First-principles data

La3NOS2 (C2/m)
functional: GW (G0W0 from r²SCAN)
calculated widest DOS gap near the Fermi level E_F: 2.979 eV
calculated HOMO-LUMO energy gap ΔE_HL: 2.979 eV

zinc-blende GaN (F-43m), B substituting for Ga, 1 in 16
functional: WC
calculated widest DOS gap near the Fermi level E_F: 1.998 eV
calculated HOMO-LUMO energy gap ΔE_HL: 1.998 eV
lab value: undoped GaN (zincblende, F-43m): band gap = 3.3 eV (0 K)